First-principles data

crystal; space group; case; lab value; theory; remark; result
WPtS2Se2; C2/m; -; -; LDA; doubtful: it includes the strain energy of another functional's geometry; formation energy -0.32 eV/atom
Pt3Cd3Ge2; No. 25; on the lattice of Pt3Cd3In2; -; GGA-PBE; doubtful; density of states within about 0.2 eV of the Fermi level 0.479 states/eV per atom
moly disulfide; -; free-standing 2D crystal, +3% uniaxial strain along a shortest lattice vector; -; GGA-PBEsol; -; electron affinity 4.28 eV
ZnAl2O4 spinel; Fd-3m; -; bulk modulus 201.7 GPa; SevenNet-l3i5 (machine-learned potential); -; bulk modulus 191 GPa
cooperite (platinous sulfide); -; +1% biaxial strain in the (001) plane; -; GGA-PBEsol; -; strain normal to the (001) plane -0.841 %
CrPCl; No. 156; -; -; r2SCAN+rVV10; -; "hole mass (harmonic mean over directions) 0.947 m_e; largest spin moment on one atom 2.713 μB"
Tl2Na2OBr2; No. 139; -; -; PBE+D3(BJ); -; hole mass (harmonic mean over directions) 0.551 m_e
TiNbVN3; P3m1; -; -; PET-OMat-S (machine-learned potential); -; volume 9.9 Å³/atom
Ba2LuNbO6; Fm-3m; -; -; GGA-PBE; -; volume 15.0 Å³/atom
Cs2NaCoF6; No. 166; -0.5% biaxial strain in the (0001) plane; -; GGA-PBEsol; -; volume 16.7 Å³/atom
Si3C2Ge; Imm2; -4.5% biaxial strain in the (001) plane, other dimensions held; -; r²SCAN; -; density of states within about 0.2 eV of the Fermi level 0.120 states/eV per atom
LiAg; No. 221; on the lattice of ScAg; -; WC; -; "density of states within about 0.2 eV of the Fermi level 0.302 states/eV per atom; mean Fermi velocity 9.017 10⁵ m/s"